Calculated properties

* tetragonal Ga2Pd9Mn (space group P4/mmm), neutral Pd vacancy (VPd) (site 3 of 4), 48-atom supercell, referenced to the pure elements: GGA-PBEsol (remark: not the ground state) formation energy 1.23 eV
* orthorhombic RuW2HfO8 (space group Cmm2): GGA-PBEsol near-Fermi-level density of states (DOS, window half-width ≈ 0.4 eV) 0.329 states/eV per atom, Voigt–Reuss–Hill shear modulus 106.8 GPa, E_VRH 281.4 GPa, Poisson's ratio (Hill) 0.318, v_L (polycrystal) 6.487 km s⁻¹, transverse acoustic velocity v_T in polycrystalline form 3.354 km s⁻¹
* hexagonal ZnCu3 (space group P63/mmc), Ni dopant on a Zn site (NiZn), on 1 of 6 sublattice sites: GGA-PBEsol (remark: doubtful) near-Fermi-level density of states (DOS, window half-width ≈ 0.4 eV) 0.323 states/eV per atom
* hexagonal RuZr6Te2 (space group P-62m): GGA-PBEsol K_0 126 GPa
* orthorhombic MnInF3 (100) surface (space group Ama2), 6.1 Å thin film: r²SCAN (remark: not the ground state) electron affinity χ 2.66 eV
* tetragonal Al3CuCo3Ag (space group P4mm): r²SCAN near-Fermi-level density of states (DOS, window half-width ≈ 0.4 eV) 0.430 states/eV per atom, spin polarization near E_F -40.24 %, maximum local spin moment 1.928 Bohr magnetons
* orthorhombic Ag2K2GeS4 (001) surface (space group Fddd), 10.4 Å thin film: LDA (remark: doubtful: it includes the strain energy of another functional's geometry) surface energy 0.30 J m⁻²
* NbCl3I (space group C2/m), Se substituting for Cl (2-fold site), 1 in 18: r2SCAN+D3(BJ) (remark: doubtful: the run may have ended in a false, metastable or unconverged electronic or spin state) net μ_spin per cell 0.002 Bohr magnetons, maximum local spin moment 0.001 Bohr magnetons
* monoclinic ZrY5Sb6 (space group C2/m), neutral Y vacancy (VY) (site 1 of 3), 36-atom host supercell: LDA near-Fermi-level density of states (DOS, window half-width ≈ 0.4 eV) 0.259 states/eV per atom
* orthorhombic Ru2Si (space group Pnma), Fe dopant on a Ru site (FeRu) (site 2 of 2), on 1 of 16 sublattice sites: r²SCAN (remark: doubtful) substitutional energy 0.37 eV
* tetragonal Al2AsBi (space group I-42d): HSE12+SOC theoretical lowest direct bandgap 1.256 eV
* Cs2MgI4 (space group I4/mmm), (100) surface, 5.8 Å film: PBEsol+D3 (remark: doubtful: it includes the strain energy of another functional's geometry) surface energy 0.21 J m⁻²